With r2SCAN, we obtain for FePdPt2 [P4/mmm] a principal EFG component Vzz at the Pt site of 5.52 ×10²¹ V/m² and an asymmetry parameter η of the Pt EFG tensor of 0.00.

Calculations on Fe3Ni3Pt2 [Pmmm] with r2SCAN yield a principal EFG component Vzz at the Pt site of -0.97 ×10²¹ V/m² and an asymmetry parameter η of the Pt EFG tensor of 0.37.

Calculations on ScMgAu2Ga2 [P-3m1] with r2SCAN yield a principal EFG component Vzz at the Au site of 32.1 ×10²¹ V/m², an asymmetry parameter η of the Au EFG tensor of 0.00, a modulus of the gold nuclear quadrupole coupling e²Qq/h of 424 MHz and a highest zero-field quadrupole resonance frequency of the Au nuclei of 212 MHz.

With r2SCAN, we obtain for CaAu2Ga [Pnma] a principal EFG component Vzz at the Au site of -24.6 ×10²¹ V/m² and an asymmetry parameter η of the Au EFG tensor of 0.49.

Calculations on IrTe6Br3 [R-3c] with r2SCAN+rVV10 yield a principal EFG component Vzz at the Ir site of -2.72 ×10²¹ V/m², an asymmetry parameter η of the Ir EFG tensor of 0.00, a modulus of the iridium nuclear quadrupole coupling e²Qq/h of 53.7 MHz and a highest zero-field quadrupole resonance frequency of the Ir nuclei of 26.8 MHz.

Calculations on MgOsF6 [R-3] with r2SCAN yield a principal EFG component Vzz at the Os site of 45.4 ×10²¹ V/m² and an asymmetry parameter η of the Os EFG tensor of 0.14.

With r2SCAN, we obtain for Ag3AuZn [C2/m] a principal EFG component Vzz at the Au site of -5.92 ×10²¹ V/m², an asymmetry parameter η of the Au EFG tensor of 0.87, a modulus of the gold nuclear quadrupole coupling e²Qq/h of 78.4 MHz and a highest zero-field quadrupole resonance frequency of the Au nuclei of 43.9 MHz.

Calculations on Ca2AuZn [P2_1/m] with r2SCAN yield a principal EFG component Vzz at the Au site of 13.4 ×10²¹ V/m², an asymmetry parameter η of the Au EFG tensor of 0.93, a modulus of the gold nuclear quadrupole coupling e²Qq/h of 177 MHz and a highest zero-field quadrupole resonance frequency of the Au nuclei of 101 MHz.